When GeSi7C8 in #156 is calculated with r²SCAN, the hole effective mass (harmonic mean over directions) is 0.598 m0. We ran GGA-PBE on B4N3P in #8 and found that its conduction-band effective mass is 0.44 m0. We ran HSE06@PBE on MgGeAs2 in #33 and found that its calculated band gap Eg is 1.51 eV. When CoPt3GeSi3 in #6 is calculated with optB88-vdW, the calculated band gap Eg is 0.00 eV. When Sn2PdAu in #162 is calculated with MACE-MPA-0 (machine-learned potential), the wavenumber of the lowest-lying optical phonon at the Brillouin zone centre (negative if imaginary) is 45.55 cm^-1. We ran r²SCAN on GaAlSb2 in C2/m and found that its volume per atom is 23.3 Å3/atom. When OsSe2 in #58 is calculated with GW (G0W0@PBE), the calculated band gap Eg is 0.28 eV. We ran WC on LaLuAl2O6 in Imm2 and found that its conduction-band effective mass is 0.85 m0. We ran r²SCAN on Pb2SiC in #25 and found that its calculated band gap Eg is 0.00 eV. We ran GGA-PBEsol on a sheet of In2Ga2Se3Te (+3% biaxial strain in its plane) (remark: doubtful) and found that its CBM depth below vacuum is 4.51 eV. When CsCl-type CdSm is calculated with r²SCAN (remark: without LO-TO splitting), the top zone-centre optical mode is 104 cm^-1. We ran HSE on HfGeSi2O8 in #156 and found that its calculated band gap Eg is 5.90 eV. We ran GGA-PBEsol on CuIr in #187 ((0001)-plane biaxial strain: +2.25%) and found that its wavenumber of the lowest-lying optical phonon at the Brillouin zone centre (negative if imaginary) is 113.9 cm^-1. We ran HSE06@PBE on Zn2SSe in #115 ((001)-plane biaxial strain: +1.5%) and found that its calculated band gap Eg is 2.62 eV. When zinc-blende BP ((001)-plane biaxial strain: +3%) is calculated with GFN1-xTB (tight binding), the wavenumber of the lowest-lying optical phonon at the Brillouin zone centre (negative if imaginary) is 744.7 cm^-1. We ran GGA-PBE on CoRu7 in #123 (+1.6% uniaxial strain parallel to [001]) and found that its D(E) averaged from about 0.2 eV below to about 0.2 eV above EF is 1.128 states/eV per atom. When half-Heusler NiDySb is calculated with HSE, the maximum site-projected spin moment is 5.029 Bohr magnetons. We ran PW91 on Ni2FeMn in #47 and found that its net magnetization is 1.91 Bohr magnetons per atom. When NbBiPb2O6 in #123 (2 GPa) is calculated with revTPSS, the D(E) averaged from about 0.2 eV below to about 0.2 eV above EF is 0.207 states/eV per atom. We ran MACE-MPA-0 (machine-learned potential) on Ti2PbBaO6 in #25 (sheared by +3% between the [001] and [010] axes) (remark: doubtful: it relaxed to a cell whose proportions differ from the given one's by over 8%) and found that its strain energy Es is 2.290 meV per atom and its σ_shear is 1.758 GPa. We ran GGA-PBEsol on LiAuB2Si2 in P-3m1 and found that its D(E) averaged from about 0.2 eV below to about 0.2 eV above EF is 0.158 states/eV per atom. We ran DFT-LDA on CuGeSb2S5 in #156 ((0001)-plane biaxial strain: -0.5%) and found that its volume per atom is 19.3 Å3/atom. When ZrTiSi4 in F222 (+1.6% uniaxial strain along [010], other dimensions held) is calculated with GGA-PBE, the D(E) averaged from about 0.2 eV below to about 0.2 eV above EF is 0.362 states/eV per atom, the strain energy Es is 2.927 meV per atom and the stress along the uniaxial loading direction (positive for tension) is 4.091 GPa. We ran GGA-PBE on Ni3HgCs4F12 in #166 and found that its volume per atom is 18.2 Å3/atom.